CrNaCsF6 (Imma, no. 74) by PBE+U → lattice constant a 7.522 Å, lattice constant b 7.901 Å, lattice constant c 10.47 Å
ScZnTlC2 (P-4m2) by LDA (VWN) (remark: doubtful) → density of states within about 0.2 eV of the Fermi level 0.246 states/eV per atom
Sn2VSr3O9 (C2/c, no. 15) by PBE+U → volume 13.2 Å³ per atom
ordered Sc0.75Al0.25N (R-3m, no. 166), -1.6% strain applied along the [0001] axis by PBEsol → volume 10.4 Å³ per atom
CdAg2 (I4/mmm, no. 139), (001) in-plane biaxial strain of -1.5% by PBEsol → volume 17.5 Å³ per atom
SnZnAu2Se4 (C2, no. 5) by r²SCAN → calculated band gap 0.00 eV
Cr6LuGe6 (P6/mmm, no. 191) by PBE → net moment 0.00 μB per atom
Ta3CN2 (Amm2, no. 38), +2.4% strain along the [100] axis, no transverse cell relaxation by PBE → calculated band gap 0.00 eV